First-principles data

Sc₂ZrZn in P4/mmm
functional: optB88-vdW
remark: doubtful
average band velocity magnitude at EF: 2.250 10⁵ m/s